Simulation summary

I3Rh in C2/m, no spin by r²SCAN+rVV10 → density 6.17 g/cm³, cohesive energy of the solid 2.90 eV/atom; vs experimental value: I3Rh (C2/m): density 6.4 g/cm³
I2La2N2Zn in I-4m2 by r²SCANh → formation enthalpy -1.36 eV/atom
β-BFe in Pnma by GGA-PBE → net spin moment 0.58 μB/atom; vs experimental value: saturation moment per atom 0.56 μB (BFe type, bulk magnetic measurements)
Cs3F12Fe4 in Cm by r²SCAN+rVV10 → maximum local magnetic moment 3.75 μB, saturation magnetization 0.34 T, energy of the lowest non-ferromagnetic order relative to the ferromagnetic state -25.9 meV per magnetic atom
TlLu2Cl7 in R3 by HSE → atomic volume 29.4 A^3/atom
hexagonal N3W2 by r²SCAN → net spin moment 0.00 μB/atom
ordered Hf0.5Zr0.5I2 in Pm by HSE → computed direct band gap 0.92 eV, density 5.93 g/cm³, ΔE vs. competing phases 47 meV atom⁻¹
LiB in P6/mmm by r²SCAN → net spin moment 0.00 μB/atom
BaGdF5 in C2/c by GGA-PBE → net spin moment 1.00 μB/atom
As4ReV4 in I4/m by r²SCAN → density 8.18 g/cm³, ΔE vs. competing phases 47 meV atom⁻¹, cohesive energy of the solid 4.73 eV/atom, DOS at E_F 0.58 per eV per atom
Ca2Fe2O5 in Ima2 by r²SCAN → maximum local magnetic moment 3.73 μB, saturation magnetization 0.00 T, energy of the lowest non-ferromagnetic order relative to the ferromagnetic state -302 meV per magnetic atom; vs experimental value: Ca2Fe2O5 (Pnma): ordered moment 4.5 μB (for Fe, 4.2 K)
B2Ba2PdPt2 in Cmcm by r²SCAN → net spin moment 0.00 μB/atom
Br2Pt2S in P6_222 by GGA-PBE → net spin moment 0.00 μB/atom
B2Ca5Mg2Rh9 in P-6m2 by r²SCAN → atomic volume 16.8 A^3/atom
LiNOSi in R3m by HSE → formation enthalpy -1.84 eV/atom
AcCaO6V2 in Pmc2_1 by r²SCAN → atomic volume 11.7 A^3/atom